First-principles data

PBE0-D3(BJ)//ωB97X-D3(BJ) run on gaseous TiCp2Me2, name: bis(cyclopentadienyl)dimethyltitanium (remark: not checked against measurements) finished: first vertical ionization energy = 8.07 eV, adiabatic ionization potential = 7.46 eV, EA_vert = 0.39 eV, EA_adiab = 0.75 eV, negative-ion vertical detachment energy = 0.82 eV
TASK on r²SCAN geometries run on ZnS (F-43m), intrinsic stacking fault on (111), repeated every 44 Å (remark: not checked against measurements; a shift away from the gap comes only from the repetition) finished: theoretical decrease in band gap = -0.009 eV, valence band maximum relative to that of the perfect crystal = 0.004 eV, CBM shift relative to the perfect crystal = 0.014 eV
optB88-vdW//rev-vdW-DF2 run on the reaction Al(CH3)F* → AlF* + CH3* on Al-terminated γ-TiAl(110) (remark: this method puts whole depositions too far uphill) finished: ΔEr (each adsorbed species calculated separately) = 0.58 eV
BEEF-vdW on rev-vdW-DF2 geometries run on clean (100) facet of TiN, ordered monolayer of the phosphonic acid C8H19O3P (R-PO(OH)2 → RPO3* + H2, R = octyl), areal density 4.48 nm⁻², 2-molecule supercell (remark: not checked against measurements) finished: grafting energy per molecule from the vapour onto the ungrafted surface (favourable when negative) = -2.66 eV, Φ_bare = 3.14 eV
r2SCAN meta-GGA run on Al substituting for Si at the coincidence interface of C54 TiSi2(001) with Ru(0001), solute areal density 1/(0.79 nm²), lattice-matched with 1:3 surface cells at a relative rotation of 29.9°, Ru lattice strained 2% and 1.4%, lattice parameters ordered a < b < c (remark: this method missed its lab check; an idealized interface, with no sites tried inside the Ru; the conductor would break within itself first) finished: Rice-Wang change in work of separation per solute atom, solute on the TiSi2 fracture surface (negative if embrittling) = -0.44 eV, segregation-induced change in W_sep per unit area (solute staying on the TiSi2 fracture surface) = -0.09 J m⁻²
detailed balance with unit sticking on optB88-vdW//rev-vdW-DF2 run on SiH3OH adsorbed on the Si-terminated Mo3Si(110) surface (remark: the same calculation in rev-vdW-DF2 missed its lab check on binding energies) finished: log10 k_des (s⁻¹) at 200 °C = 2.8, log10 k_des (s⁻¹) at 300 °C = 5.3, log10 k_des (s⁻¹) at 400 °C = 7.1
rev-vdW-DF2 run on MoOCl4* dissociation to MoOCl3* + Cl* on O/Mo(321) with 10.8 O atoms/nm², A = 1.11 nm² (remark: this method missed its lab check on clean surfaces' barriers; the barrier may be too high, as the path starts above the reactants' lowest state; the layer rearranges into a higher form than its reference, and a lower one may exist) finished: transition-state level on the energy profile, with the gas-phase reactant as zero = -2.50 eV, ETS(covered) − ETS(clean), both relative to the gas phase = 4.29 eV
HSE06 ΔSCF on r²SCAN+rVV10 geometries run on hydroxylated MgO(111) substrate with 13.1 × 10¹⁴ bridging OH groups/cm², surface O atom (bonded to 3 Mg, and to Mg of the adsorbate; level with the adsorbate-free surface's top heavy atom) beside the adsorbed product of the step O-Mg(C5H5)* + H2O → O-Mg(OH)* + CpH (earlier: MgCp2 binds at O-H and loses Cp as CpH), adsorption density 1.09 nm⁻² (remark: its lab check passed, but had no case like this; the product may have lower forms) finished: BE(O 1s) relative to E_vac of the surface prior to adsorption (single-line experimental calibration) = 531.39 eV, ΔBE(O 1s) vs. the substrate peak = -0.70 eV
r2SCAN meta-GGA run on Ti (P6_3/mmc), silicon hopping between interstitial positions (remark: not checked against measurements; activation energies built on it missed their lab check) finished: migration barrier in all three dimensions = 0.25 eV
r²SCAN+rVV10 run on a-SiO2 with 4.1 Si-CH3 groups/nm², etch step (*O)3Si(CH3) + HCl(g) → (*O)2SiCl(CH3) + *OH (HCl breaking the Si-O back bond), Si site with initial Si-O bond lengths of 1.61, 1.64 and 1.66 Å and Si-C of 1.84 Å, cleavage of the 1.66 Å bond, 1.45 nm² surface cell (remark: one patch of a glass that a learned potential made; one site of one small amorphous model; so low a frequency is only rough) finished: lower bound for the imaginary wavenumber at the transition state = 67 cm^-1
PBE0-D3(BJ)//ωB97X-D3(BJ) run on gas-phase ion-pair formation e⁻ + GaMe(NH2)2 → Ga(NH2)2⁺ + CH3⁻ + e⁻ (remark: not checked against measurements) finished: thermochemical threshold at 0 K = 9.95 eV
r²SCAN+rVV10 run on a 3-atom Co cluster on Ir(111), lowest form found, unreacted with the surface (remark: this method missed its lab check) finished: Eb/n relative to isolated adatoms (positive = attractive) = 0.23 eV, E_(N−1) + E1 − EN (adsorbed clusters and isolated adatom) = 0.59 eV, binding energy per atom relative to free atoms (positive = bound) = 4.31 eV